Simulation summary

Formula  Symmetry  Case  Theory  Density of electronic states g(E) within roughly 0.4 eV on either side of the Fermi level [states/eV per atom]
Nb4B2SnGe  P-6m2  neutral Sn-on-Ge antisite defect, 32-atom supercell  HSE06 hybrid DFT  0.393
Ni3PtCa2  R-3m  -  DFT (PBEsol)  0.754